Computed values

According to rev-vdW-DF2, MoO2I2 adsorbed on Mo(110) precovered with 23.2 B per nm² (1.12 nm² cell) (remark: this method missed its lab check on clean surfaces) has a surface binding energy of the adsorbate, E_b (negative if bound) of -1.60 eV.

At the RPBE level, Si_ad on Os/Si-terminated OsSi(110) (CsCl prototype) (unreconstructed) (remark: the same calculation in r2SCAN missed its lab check on pure metals' adatoms; this ideal face wouldn't be stable in equilibrium) shows a migration energy E_m for motion along [001] of 0.58 eV and an energy barrier to migration at right angles to [001] of 0.27 eV.

At the PBEsol on r²SCAN geometries level, Co in solid solution in TiC in Fm-3m, No. 225 (Δμ_i ≤ 0 and vacancy E_f ≥ 0 as the only bounds on the rich limits, no limits from other compounds) (remark: the same calculation in r2SCAN missed its lab check; this route is in doubt) shows an activation energy for Ti-vacancy-mediated diffusion at equilibrium under Ti-rich conditions, referenced to the most stable site of 9.50 eV, an activation energy for C-vacancy-mediated diffusion at equilibrium under Ti-rich conditions, referenced to the most stable site of 2.26 eV, an activation energy for Ti-vacancy-mediated diffusion at equilibrium under C-rich conditions, referenced to the most stable site of 8.83 eV and an activation energy for C-vacancy-mediated diffusion at equilibrium under C-rich conditions, referenced to the most stable site of 4.27 eV.

At the scalar-relativistic Hartree-Fock level, the isolated neutral Tc–Bi diatomic system (lowest state found, E(AB) − E(A) − E(B)) (remark: not checked against measurements) shows an energy relative to the separated atoms at R = 0.9 Å of 487.6 eV, an energy relative to the separated atoms at R = 1 Å of 314.2 eV and an energy relative to the separated atoms at R = 1.1 Å of 208.1 eV.

At the r²SCAN on r²SCAN+rVV10 geometries level, a Hf atom (in C9H24HfN3; bonded to 3 N, and to 2 N of the surface) of the adsorbed product of the step N-H* + Hf(NEtMe)4 → N-Hf(NEtMe)3* + HNEtMe on Si(100)(2×1) with 0.5 ML NH2 and 0.5 ML H paired on each dimer, with NH2 confined to one side of the row (adsorbed at a surface density of 0.85 × 10¹⁴ per cm²) (remark: the product may have lower forms) shows a Bader charge on Hf in the ground state of 2.39 e.

According to CCSD(T)//ωB97X-D3(BJ), the gas-phase dissociative ionization e⁻ + HfH(vinyl)3 → HfH(vinyl)2 + C2H3⁺ + 2 e⁻ (remark: not checked against measurements) has a 0 K thermochemical limit for the reaction of 12.41 eV.

According to r²SCAN+rVV10, the reaction O-H* + Hf(MeCp)2Me(OMe) → O-Hf(MeCp)2(OMe)* + CH4 (Hf(MeCp)2Me(OMe) = methoxo(methyl)bis(methylcyclopentadienyl)hafnium) at a full inhibitor layer of acetylacetone (enol) (bound by Hacac + OH* → C5H7O2* + H2O; 3.3 per nm²) on a-HfO2 (6.7 OH/nm²) (simulation cell cross-section 1.19 nm²) (remark: a spectator ligand has slipped on or left its metal; a surface atom is drawn up, over an unknown barrier; an unconfirmed saddle; one patch of a glass that a learned potential made) has a transition-state Bader charge of the reacting O atom of -1.29 e, a transition-state Bader charge of the reacting H atom of 0.46 e, a transition-state Bader charge of the reacting Hf atom of 2.42 e and a transition-state Bader charge of the reacting C atom of -0.48 e.

At the HSE06 level, interstitial copper paired with oxygen-site nitrogen in alpha-quartz SiO2 (charge +1, spin 1/2, about C1 symmetry, nucleus: Cu with 1 N at 1.82 Å and 3 O at 1.93 to 2.31 Å, part of the defect and with the most spin) shows a ∫(ρ↑ − ρ↓) dV over the atom's Voronoi cell of 0.662 electrons, a site-projected net spin of s character (PAW sphere) of 0.043 electrons, an atomic p spin population ρ_p (PAW sphere) of 0.002 electrons and a d-projected spin magnetization within the atom's PAW sphere of 0.599 electrons.